Task: estimate the DFT (r2SCAN) result for substitutional Mn on the Co site at the coincidence-site interface of Si-terminated CoSi2(111) and Si-terminated 3C-SiC(111) (1.10 nm² of interface per solute atom, surface cell ratio 9:13, relative rotation 13.9°, residual SiC strain 1.5% / 1.5%) (remark: not checked against measurements; an idealized interface, with no sites tried inside the SiC; includes a transfer of charge that parted faces wouldn't have).
Answer: energy of segregation to the SiC free surface created by fracture, from a substitutional site in bulk CoSi2 (negative if exothermic) -0.01 eV

Task: estimate the DFT (r2SCAN) result for ruthenium substituted for silicon at the coincidence interface between silicon-terminated CoSi2(111) and titanium (0001) (solute coverage 1 atom per 0.86 nm², 7:12 coincidence cell, 10.9° rotation, Ti strained -2.2% and -2.2%) (remark: not checked against measurements; an idealized interface, with no sites tried inside the Ti; the partner has distorted; a lower, rearranged form isn't counted; the host has moments that may be an artifact; the interface was relaxed in a higher electronic state; the conductor would break within itself first).
Answer: ΔE_seg (substitutional in bulk CoSi2 → Ti fracture surface, negative means binding) 0.25 eV